DFT results

HfTa3C4 (space group Pmmm, No. 47)
functional: r2SCAN+SOC
E_form: -0.85 eV atom⁻¹

K2Zn2PAs (space group P-6m2)
functional: WC
harmonic mean of the directional hole effective masses: 0.128 m_0